Computed values

We ran r2SCAN+SOC on β-W-type InNb$_{3}$ (under 3 GPa pressure) and found that its density of states N(E) averaged over approximately E$_{F}$ ± 0.2 eV is 1.444 states/eV per atom. We ran DFT-r2SCAN on RbIF$_{6}$ in R-3m, rhombohedral and found that its E$_{form}$ is -2.1 eV atom⁻¹.